First-principles data

Task: estimate the r2SCAN+D3(BJ) result for InSbSSe2 (P3m1) (-1% uniaxial strain along [11-20]).
Answer: mean atomic volume 25 A^3/atom

Task: estimate the DFT-LDA result for cubic LiZrRhSi (F-43m) (remark: doubtful).
Answer: hole conductivity effective mass (directional harmonic mean) 0.929 m_e